{"formula": "Sn2Ge5S7", "sg": "C2/m", "xc": "PET-OMAD-S (machine-learned potential)", "shear modulus (Hill average) [GPa]": 28.33, "Young's modulus (Hill average) [GPa]": 72.95}
{"formula": "GeSi5C6", "sg": "P3m1", "case": "at 6 GPa", "xc": "r2SCAN+D3(BJ)", "computed smallest direct gap [eV]": 3.562}
{"formula": "VMoO5", "sg": "P4/n", "case": "+2.4% biaxial strain in the (001) plane, other dimensions held", "xc": "rev-vdW-DF2", "mean distance to the nearest neighbour [Å]": 1.737, "shortest distance from V to its first shell of neighbours [Å]": 1.616, "longest distance from V to its first shell of neighbours [Å]": 1.616}
{"formula": "calcium aluminum tantalum oxide (Ca2AlTaO6)", "sg": "I4/m", "case": "-3% uniaxial strain along [100], other dimensions held", "xc": "HSE06@PBE", "computed band gap [eV]": 5.98}